Simulation summary

Compound & Symmetry & Case & Method & Remark & Result \\
\hline
the gas-phase addition WO2Cl2 + HF → WO(OH)Cl2F & - & - & transition-state theory with Eckart tunneling on r²SCAN-D4//ωB97X-D3(BJ) & not checked against measurements; part of the path wasn't followed, so the barrier may be higher; may be far slower at low pressure & log₁₀ of the rate coefficient in cm³ molecule⁻¹ s⁻¹ at 100 °C in the high-pressure limit -15.3; log₁₀ of the rate coefficient in cm³ molecule⁻¹ s⁻¹ at 200 °C in the high-pressure limit -14.9; log₁₀ of the rate coefficient in cm³ molecule⁻¹ s⁻¹ at 300 °C in the high-pressure limit -14.6; log₁₀ of the rate coefficient in cm³ molecule⁻¹ s⁻¹ at 400 °C in the high-pressure limit -14.4 \\
cubic carbon (C) & Fd-3m & vanadium interstitial, at the energy minimum of the migration path & HSE06 & the same calculation in r2SCAN missed its lab check & defect relaxation volume in charge state +1 at E_F = E_VBM 17.9 Å³; V_rel (q = +1, E_F = CBM) 18.8 Å³ \\
Hf & P63/mmc & Rh migration by the interstitial mechanism & PBEsol on r²SCAN geometries & the same calculation in r2SCAN missed its lab check & highest saddle-point energy relative to the substitutional solute 1.83 eV \\
amorphous In-Ga-Zn oxide (In:Ga:Zn = 1:3:6) & - & Zn atom (bonded to 4 O and 1 H; to 4 O without the defect; 2.22 Å from the defect) at an O vacancy with one H 4.0 Å away (charge -1; as H on metal; the missing O was bonded to 2 Ga and 2 Zn; the metals nearest to the vacant site are Ga at 1.3 Å, Zn at 1.8 Å, Zn at 2.0 Å, Zn at 3.1 Å and Ga at 3.6 Å) & LAK on r²SCAN geometries & such values missed their lab check; a learned potential made the glass; metals trap two of the electrons, and in HSE06 such forms are almost never as stable as charge +1; includes a lasting rearrangement of the glass & ⁶⁷Zn quadrupolar coupling constant C_Q 22.2 MHz \\
hexagonal gallium nitride & - & Zn(Ga)-Be(i) pair, charge +1, atom: Zn with 4 N at 1.91 to 2.16 Å and 1 Be at 2.23 Å, part of the defect & r²SCAN ΔSCF & such values missed their lab check, which had only other elements & Zn 2p XPS chemical shift vs. Zn on the Ga site (q = -1) 1.57 eV; Zn 2p initial-state CLS vs. Zn_Ga (q = -1) 1.70 eV; final-state screening term in ΔE_B(Zn 2p) relative to Zn_Ga(q = -1) -0.13 eV \\
diamond cubic silicon & - & Cu(i), charge 0, spin 1/2, about Td symmetry, nucleus: Si with 4 Si at 2.36 to 2.39 Å and 1 Cu at 2.71 Å, 2.71 Å from the atom with the most spin, mean of 6 alike & DD-PBE0 on HSE06 geometries & probably depends on the cell's size & spin-up minus spin-down electron count in the atom's Voronoi cell 0.011 electrons \\
amorphous In2O3 (a-In2O3) & - & nearest metal to an H on metal at an O vacancy holding one H (charge +1) & LAK ΔSCF on r²SCAN geometries & not checked against measurements; a learned potential made the glass; without the cell's charged background, about 0.2 eV higher per unit of positive charge; some sites include a lasting rearrangement of the glass & average In 3d binding energy shift for 21 sites occupied by In, with respect to the In average in the defect-free film 0.21 eV; lower end of the range of In 3d binding-energy shifts ΔE_b at 21 In sites (zero at the In mean of the film without defects) -0.16 eV; highest indium 3d binding-energy shift among the 21 sites occupied by indium, with that element's mean in the defect-free film taken as zero 0.64 eV; ΔBE(In 3d) vs. the defect-free film's In mean, avg. of the 8 sites bonded to 4 O + 1 H 0.29 eV; ΔBE(In 3d) vs. the defect-free film's In mean, avg. of the 13 sites bonded to 5 O + 1 H 0.16 eV \\
bond-breaking step CH3OH* → CH2OH* + H* on oxygen-precovered ruthenium (0001), 5.9 O nm⁻² & - & lateral cell area: 1.02 nm² & rev-vdW-DF2 & not checked against measurements & reaction energy with each species adsorbed separately 0.49 eV \\
S substituted on the Cu sublattice at the Al-terminated θ-CuAl2(001) ‖ N-terminated WC-type TaN(0001) coincidence interface & - & interfacial solute density of one atom per 1.08 nm², 3:15 surface cells in coincidence at 15°, TaN side strained by 0.1% and -3.7% & RPBE & the same calculation in r2SCAN missed its lab check; an idealized interface, with no sites tried inside the TaN; the conductor would break within itself first; the fracture surfaces are metastable & change in ideal work of separation per segregant atom, Rice-Wang thermodynamic model, segregant on the CuAl2 fracture surface (negative if embrittling) -0.99 eV \\
Zr(CH3CH(CH2)CH3)Br3* ⟶ ZrBr3* + CH3CH(CH2)CH3* over the Al termination of D023-type ZrAl3(110) & - & - & harmonic transition-state theory on optB88-vdW//rev-vdW-DF2 & the same calculation in rev-vdW-DF2 missed its lab check on barriers & log10 k_fwd (s⁻¹) at 200 °C 8.5; log10 k_fwd (s⁻¹) at 300 °C 9.4; log10 k_fwd (s⁻¹) at 400 °C 10.0; log10 of the site-normalized backward rate constant in s⁻¹ at unit coverages, 300 °C 10.8 \\
dissociation of Ni(CH2CHCH2)2* into Ni(CH2CHCH2)(CH2CCH2)* and H* on the Si-terminated NiSi2(111) surface precovered with 15.6 Si atoms/nm² & - & lateral cell area: 1.15 nm² & r²SCAN+rVV10//rev-vdW-DF2 & the same calculation in rev-vdW-DF2 missed its lab check on clean surfaces' barriers; the barrier may be too low, as DFT didn't follow the whole path & forward barrier E_a,fwd, referenced to the adsorbed reactant 1.96 eV; transition-state energy referenced to the vapour-phase reactant -0.09 eV; TS energy shift, covered minus clean surface, gas-referenced 1.59 eV \\
Rh & Fm-3m & cleavage through a sheet of Zr on Rh sites in the (111) plane, 4.0 Zr per nm² or 1 per 4 primitive cells of the plane, neutral cell, cut between atomic planes 2.19 Å apart & r²SCAN & r2SCAN probably overstates the clean faces' magnetism & maximum atomic moment m_max at a rigid cleavage opening of 2.2 Å 0.51 μB; largest site magnetic moment with the two halves moved rigidly far apart 0.50 μB \\
tetragonal molybdenum disilicide (MoSi2) & I4/mmm & randomly distributed Mo_Si substitutional defects, defect concentration 9% on the Si sublattice, 5.8 per 100 sites overall, FM starting configuration & PBEsol & relaxed without spin & root mean square deviation (RMSD) of atomic positions from the lattice sites 0.13 Å; ε_max, largest principal strain against the volume-matched perfect crystal, in any cell, ±2 pp 1.3 % \\
Ti–O bond cleavage by HCl in the titanium silicate cluster model Ti(OSiH3)2(OH)-OSiH3 in aqueous solution & - & extra explicit H2O: 3, etchant: 1 mol/L, preassociated, pathway: metal binds incoming ligand first & PBE0-D3(BJ)/SMD//B3LYP-D4 & this method missed its lab check; the metal has fewer neighbors than in many solids, so may react far more easily than its film; the metal may hold too few waters; ωB97M-V's barriers on metals are below measured ones; forms with a further bridge, which can be much lower, were left out & overall free-energy barrier ΔG‡ (25 °C, largest climb from the reactants or any earlier minimum, even an off-pathway one) 48.6 kJ mol⁻¹; log10(k_Eyring/s⁻¹) per bond at 25 °C with 1 mol/L pre-associated etchant 4.3 \\
orthorhombic disilicon dinitride oxide (Si2N2O) & Cmc21 & F(O), total spin moment of 0 μB in the +1 charge state and 1 μB in the 0 charge state & r²SCAN & one charge is never the lowest (negative U); one vibration describes it poorly; such barriers missed their lab check, and real ones can be far lower & classical hole trapping barrier from configuration-coordinate potential energy curves, defect charge 0 before capture 0.45 eV \\
a-In-Ga-O (cation ratio In:Ga = 3:1) & - & O atom (bonded to 4 In at 2.15 to 2.33 Å), no defects, quench #7 & r²SCAN & such values missed their lab check; a learned potential made the glass; the sign means little, as η is near 1 & C_Q (e²qQ/h) of ¹⁷O 1.62 MHz; EFG tensor asymmetry 0.95 \\
amorphous ZrO2 on amorphous Al2O3 & - & O atom (bonded to 2 Zr at 1.98 to 2.03 Å with an angle of 139°; 5.3 Å from the defect's centre; 5.2 Å into the amorphous ZrO2 from the other interface) at an O vacancy (charge +1; spin moment 1 μB; 1.8 Å into the amorphous ZrO2 from the interface) in a stack & PBEsol ΔSCF on HSE06 geometries & atoms' shifts narrowly missed their lab check; one small model of the interface & initial-state component of the O 1s binding-energy shift, referenced to the average peak position inside the pristine a-ZrO2 -0.08 eV; final-state contribution to the O 1s core-level shift relative to the mean line inside defect-free amorphous ZrO2 -0.13 eV \\
atomic F on the Si-terminated PtSi(011) surface & - & axes b < a < c, 1.3 F atoms/nm², most stable site & BEEF-vdW on rescaled rev-vdW-DF2 geometries & the same calculation in rev-vdW-DF2 missed its lab check on pure metals & F adsorption energy relative to gas-phase HF − ½ H2, negative when exothermic -1.82 eV \\
AlN(10-10), with one NH2 on each top Al and one H on each top N & - & surface N atom (bonded to Al, and to Ta of the adsorbate; accepting 2 H bonds from N; level with the adsorbate-free surface's top heavy atom) beside the adsorbed product of the step N-H* + N-Ta(NH2)4* → (N)2Ta(NH2)3* + NH3 (earlier: TaCl5 binds at N-H and loses Cl as HCl, then NH3 replaces the grafted group's Cl with NH2, releasing HCl (four times)), coverage 1.08 per nm² & r²SCAN ΔSCF on r²SCAN+rVV10 geometries & its lab check passed, but had no case like this; one NH2 had gained or lost an atom beforehand, which the equation doesn't show; the product may have lower forms & N 1s binding energy (referenced to the vacuum level of the adsorbate-free surface, calibrated to one measured line) 399.91 eV; N 1s binding energy shift relative to the substrate peak -0.96 eV; initial-state term of ΔE_B(N 1s) relative to the substrate line -0.76 eV; core-hole screening contribution to the N 1s BE shift relative to the substrate signal -0.20 eV \\
HZO (HfZrO4) & Pc & Al(Hf)-Y(Zr) pair, polar orthorhombic phase, Hf and Zr in alternate (001) planes, charge -1, spin 1/2, about C1 symmetry, nucleus: O with 1 Al at 1.93 Å, 1 Hf at 2.37 Å and 1 Y at 2.45 Å, with the most spin & DD-PBE0 on HSE06 geometries & this charge is never the stable one & ¹⁷O Fermi contact term -44.5 MHz; axial component of the ¹⁷O hyperfine tensor, (A∥ − A_iso)/2 -119 MHz; oxygen-17 quadrupole coupling constant (QCC) -13.0 MHz; spin-up minus spin-down electron count in the atom's Voronoi cell 0.787 electrons \\
thermal ALD of NiSi on Ni/Si-terminated NiSi(111) from Ni(dmap)2, then SiH3N(CH3)2 & - & doses: 10 Pa for 2 s then 100 Pa for 10 s, with 5 s purges, dmap: 1-dimethylamino-2-propoxide & a mean-field microkinetic model on RPBE//rev-vdW-DF2 (worse than guessing on published processes) & this model missed its lab check; the precursor already loosens a ligand as it lands; the model has no sink for the precursor's carbon, so any that stays limits growth; saturation is unsure, as dense layers rebuild the surface; no growth of NiSi, with solid SiO2 favoured; that may be false, as this functional puts deposition too far uphill & net areal density of Ni atoms added per cycle at 400 °C 0.00 atoms/nm²; net areal density of Si atoms added per cycle at 400 °C 0.024 atoms/nm² \\
RuAl(110) (clean surface) & - & C atom (bonded to O and 2 C) of intact adsorbed phenol, coverage 1.00 × 10¹⁴ cm⁻² & PBEsol ΔSCF on r²SCAN+rVV10 geometries & not checked against measurements & core-level C 1s binding-energy shift (relative to C bonded to O and 2 C in gaseous phenol, after adding the adsorbate-free surface's work function) -1.45 eV \\
gaseous Zr(vinyl)Cl3 & - & name: trichloro(vinyl)zirconium & G0W0@ωB97X-D3(BJ)//ωB97X-D3(BJ) & not checked against measurements & BE of occupied level 1 (levels counted from the highest, degeneracies grouped) 10.8 eV; BE of occupied level 2 (levels counted from the highest, degeneracies grouped) 11.2 eV; BE of occupied level 3 (levels counted from the highest, degeneracies grouped) 11.7 eV; BE of occupied level 4 (levels counted from the highest, degeneracies grouped) 12.1 eV; BE of occupied level 5 (levels counted from the highest, degeneracies grouped) 12.4 eV; BE of occupied level 6 (levels counted from the highest, degeneracies grouped) 12.7 eV \\
cubic BN & - & Cu on B's site, net spin 1 μB at charge -1 and 0 μB at charge -2 & r²SCAN & such values missed their lab check & emission linewidth at 0 K for electron capture by the -1 charge state 0.53 eV; emission bandwidth at 0 K for hole capture by a center of charge -2 0.52 eV \\
gas-phase abstraction Mo((CH3)3CN)2(N(CH3)2)2 + CH3 → Mo(CH3C(CH2)(CH3)N)((CH3)3CN)(N(CH3)2)2 + CH4 & - & - & transition-state theory with Eckart tunneling on r²SCAN-D4//ωB97X-D3(BJ) & not checked against measurements & log₁₀ of the rate coefficient in cm³ molecule⁻¹ s⁻¹ at 100 °C in the high-pressure limit -17.8; log₁₀ of the rate coefficient in cm³ molecule⁻¹ s⁻¹ at 200 °C in the high-pressure limit -17.1; log₁₀ of the rate coefficient in cm³ molecule⁻¹ s⁻¹ at 300 °C in the high-pressure limit -16.5; log₁₀ of the rate coefficient in cm³ molecule⁻¹ s⁻¹ at 400 °C in the high-pressure limit -16.0 \\
InN (11-20) surface, otherwise clean & - & reaction H2(g) + C2H5* → H* + C2H6(g) (exchange with a surface group; the molecule's H atom bonds to the surface group's C atom, and the rest of the molecule stays on the surface) at a surface In atom, next to an H-covered N atom, in-plane cell area 1.40 nm² & RPBE//r²SCAN+rVV10 & not checked against measurements & ΔE‡ (from the adsorbed state) 1.45 eV; apparent barrier referenced to separated reactants 1.52 eV; reverse barrier from the adsorbed products 1.78 eV; overall activation energy, largest rise from any state to a later one, with desorption included 1.52 eV \\
baddeleyite (zirconia) & - & Ti(Zr)-V(O) pair, charge 0, spin 1, on the O site with 3 Zr at a mean 2.09 Å, about C1 symmetry, nucleus: O with 4 Zr at 2.13 to 2.36 Å, 4.38 Å from the atom with the most spin & HSE06 & - & p contribution to the site's PAW-sphere spin magnetisation 0.009 electrons \\
H-decorated P_C near the interface of SiO2 on 4H-SiC(11-20) & - & 2.1 Å deep in the 4H-SiC, measured from interface 1 & HISS & one site in one model; not checked against measurements & detachment energy of hydrogen as a free atom, with the charge state staying at 0 2.53 eV; detachment energy of hydrogen as a free atom, with the charge state staying at -1 0.78 eV; E_b vs. free H atom (E_F = E_v + E_g/2 in 4H-SiC, > 0 if bound) 2.53 eV; BE w.r.t. free H atom (positive = bound, E_F at 4H-SiC CB edge) 1.60 eV \\
interstitial F in amorphous In-Ga-Zn oxide (In:Ga:Zn = 1:4:1) & - & at a site where it rests at charge -1 as a fluoride ion, with F bonded to Ga at 1.94 Å, Ga at 2.19 Å, In at 2.22 Å, Fermi level at the conduction band minimum, against ½F2 & HSE06 (relaxed in HSE06) & a learned potential made the glass; not checked against measurements; one site in one model; includes a lasting rearrangement of the glass & energy required to form the defect in charge state -1 -3.13 eV \\
amorphous 2:1:3 indium-gallium-zinc oxide & - & Zn atom (bonded to 4 O; 2.55 Å from the defect) at interstitial H (charge +1; as a hydroxyl; nearest metals Zn at 2.4 Å, Zn at 2.5 Å, Zn at 2.6 Å, Ga at 2.9 Å and Zn at 3.2 Å) & r²SCAN & such values missed their lab check; a learned potential made the glass; includes a lasting rearrangement of the glass & ⁶⁷Zn quadrupolar coupling constant C_Q 11.3 MHz; EFG tensor asymmetry 0.74 \\
bare Au(111) & - & ordered monolayer of the amine C12H27N (R-NH2 → RNH2*, R = dodecyl), 3.92 molecules per nm², 2 per cell & optB88-vdW on rev-vdW-DF2 geometries & this kind of calculation missed its lab check; such changes were mostly too negative; noisy by about 0.05 eV; without the herringbone reconstruction & ΔΦ -2.54 eV \\
amorphous In-Ga oxide (In:Ga = 1:1) & - & Ga atom (with a share of the trapped electrons; neighbours O at 1.90, 1.90, 1.93 and 1.95 Å; nearest metal In at 2.96 Å; 1.85 Å from the defect) at an O vacancy (charge 0; the missing O was bonded to 3 In and 1 Ga; nearest metals In at 1.7 Å, Ga at 1.8 Å, In at 2.2 Å, In at 2.6 Å and Ga at 3.0 Å) & r²SCAN & such values missed their lab check; a learned potential made the glass & NQCC C_Q for Ga-71 -9.3 MHz; EFG tensor asymmetry 0.63 \\